Computed values

According to AM05, Mg4Hg3O7 (I4/mmm) has a density of states within about 0.4 eV of the Fermi energy of 0.088 states/eV per atom.
According to OFR2, AlGaTe2 (P4/mmm) has a density of states within about 0.4 eV of the Fermi energy of 0.357 states/eV per atom.
At the r²SCAN level, SnGeSi8C2 (Cm) shows a density of states within about 0.4 eV of the Fermi energy of 0.144 states/eV per atom, an ω_max(Γ) of the simulation cell of 733.1 cm-1 and a mixing energy relative to GeSi4C and SnSi4C in the P3m1 structure of 9.713 meV/atom.
According to r2SCAN-L, B1 VC has a density of states within about 0.4 eV of the Fermi energy of 0.587 states/eV per atom.
According to TM, VS (P-6m2) has a density of states within about 0.4 eV of the Fermi energy of 0.709 states/eV per atom.
At the HSE12s level, Ca4CuAu3Ga2 (Cm) shows a density of states within about 0.4 eV of the Fermi energy of 0.387 states/eV per atom and a mixing energy relative to Ca2Cu2Ga and Ca2Au2Ga in the Immm structure of -11.57 meV/atom.
According to vdW-DF2, Fe2NiSi (Imm2) has a density of states within about 0.4 eV of the Fermi energy of 0.755 states/eV per atom, a spin polarization P close to the Fermi level of -42.22 % and a maximum spin magnetic moment on a single atom of 2.651 Bohr magnetons.
According to BEEF-vdW, ScFeIn (I4mm) has a density of states within about 0.4 eV of the Fermi energy of 0.823 states/eV per atom, a spin polarization P close to the Fermi level of -50.44 % and a maximum spin magnetic moment on a single atom of 1.671 Bohr magnetons.
At the WC level, La2PtCu3 (Pmm2) shows a density of states within about 0.4 eV of the Fermi energy of 0.628 states/eV per atom.
At the HSE level, In2Al2N3Sb (Pm) shows a density of states within about 0.4 eV of the Fermi energy of 0.092 states/eV per atom.
According to r²SCAN, Ca5MgLa4 (P2/m) has a density of states within about 0.4 eV of the Fermi energy of 1.211 states/eV per atom, an isotropic shear modulus μ (Hill approximation) of 8.91 GPa, an E_VRH of 23.42 GPa, an ω_max(Γ) of the simulation cell of 188.5 cm-1, a Poisson's ratio (Hill) of 0.315 and a longitudinal wave speed cL in a polycrystal of 3.133 km/s.
According to GGA-PBEsol, TiAu3 (R-3m) has a density of states within about 0.4 eV of the Fermi energy of 1.256 states/eV per atom, a spin polarization P close to the Fermi level of 41.45 % and a maximum spin magnetic moment on a single atom of 1.177 Bohr magnetons.
At the r2SCAN+rVV10 level, NiPtSb2 (P-3m1) shows a density of states within about 0.4 eV of the Fermi energy of 0.490 states/eV per atom.
According to r²SCAN, ScFe (Pm-3m) has a density of states within about 0.4 eV of the Fermi energy of 1.406 states/eV per atom, a spin polarization P close to the Fermi level of -67.09 % and a maximum spin magnetic moment on a single atom of 2.624 Bohr magnetons.
At the SCAN level, NiCu3Ag (Cm) shows a density of states within about 0.4 eV of the Fermi energy of 0.492 states/eV per atom.
According to WC, CaYIr3Rh (R3m) has a density of states within about 0.4 eV of the Fermi energy of 0.787 states/eV per atom.